Computed values

Within DFT-r2SCAN, Y2GeS (I41/amd) is found to have a free-carrier plasma frequency of 1.94 eV, a Fermi-surface rms average of v_F of 5.12 ×10⁵ m/s, a bulk resistivity × electron mean free path of 69.6 ×10⁻¹⁶ Ω m², a smallest intraband plasma frequency of 1.92 eV, a largest principal plasma frequency of 2.00 eV and a product of bulk resistivity and mean free path (ρ_0λ) along the optimal axis of 65.5 ×10⁻¹⁶ Ω m². HfNb2Fe9 (R-3m) was studied in DFT-r2SCAN, where its free-carrier plasma frequency equals 2.62 eV, its Fermi-surface rms average of v_F equals 2.41 ×10⁵ m/s, its bulk resistivity × electron mean free path equals 18.9 ×10⁻¹⁶ Ω m², its smallest intraband plasma frequency equals 2.16 eV, its largest principal plasma frequency equals 2.82 eV and its product of bulk resistivity and mean free path (ρ_0λ) along the optimal axis equals 16.4 ×10⁻¹⁶ Ω m². Y2CoSn6 (Cmmm) was studied in DFT-r2SCAN, where its free-carrier plasma frequency equals 4.02 eV, its Fermi-surface rms average of v_F equals 6.17 ×10⁵ m/s, its bulk resistivity × electron mean free path equals 19.4 ×10⁻¹⁶ Ω m², its smallest intraband plasma frequency equals 2.68 eV, its largest principal plasma frequency equals 4.98 eV and its product of bulk resistivity and mean free path (ρ_0λ) along the optimal axis equals 13.0 ×10⁻¹⁶ Ω m². Within DFT-r2SCAN, Pt2GeSi2 (P21/m) is found to have a free-carrier plasma frequency of 4.80 eV, a Fermi-surface rms average of v_F of 6.97 ×10⁵ m/s, a bulk resistivity × electron mean free path of 15.8 ×10⁻¹⁶ Ω m², a smallest intraband plasma frequency of 3.16 eV, a largest principal plasma frequency of 5.49 eV and a product of bulk resistivity and mean free path (ρ_0λ) along the optimal axis of 12.3 ×10⁻¹⁶ Ω m². Within DFT-r2SCAN, La5Ge3Se (P63/mcm) is found to have a free-carrier plasma frequency of 1.41 eV, a Fermi-surface rms average of v_F of 2.01 ×10⁵ m/s, a bulk resistivity × electron mean free path of 54.5 ×10⁻¹⁶ Ω m², a smallest intraband plasma frequency of 1.31 eV, a largest principal plasma frequency of 1.59 eV and a product of bulk resistivity and mean free path (ρ_0λ) along the optimal axis of 40.1 ×10⁻¹⁶ Ω m². Y6CoZn (I4/mmm) was studied in DFT-r2SCAN, where its free-carrier plasma frequency equals 1.73 eV, its Fermi-surface rms average of v_F equals 1.95 ×10⁵ m/s, its bulk resistivity × electron mean free path equals 34.4 ×10⁻¹⁶ Ω m², its smallest intraband plasma frequency equals 1.27 eV, its largest principal plasma frequency equals 1.92 eV and its product of bulk resistivity and mean free path (ρ_0λ) along the optimal axis equals 28.8 ×10⁻¹⁶ Ω m². Dy6Ni2Sn (Immm) was studied in DFT-r2SCAN, where its free-carrier plasma frequency equals 1.71 eV, its Fermi-surface rms average of v_F equals 1.81 ×10⁵ m/s, its bulk resistivity × electron mean free path equals 33.6 ×10⁻¹⁶ Ω m², its smallest intraband plasma frequency equals 1.54 eV, its largest principal plasma frequency equals 1.80 eV and its product of bulk resistivity and mean free path (ρ_0λ) along the optimal axis equals 29.7 ×10⁻¹⁶ Ω m². Ca3Cu2Al7 (R-3m) was studied in DFT-r2SCAN, where its free-carrier plasma frequency equals 4.68 eV, its Fermi-surface rms average of v_F equals 6.60 ×10⁵ m/s, its bulk resistivity × electron mean free path equals 16.1 ×10⁻¹⁶ Ω m², its smallest intraband plasma frequency equals 3.42 eV, its largest principal plasma frequency equals 5.19 eV and its product of bulk resistivity and mean free path (ρ_0λ) along the optimal axis equals 13.7 ×10⁻¹⁶ Ω m².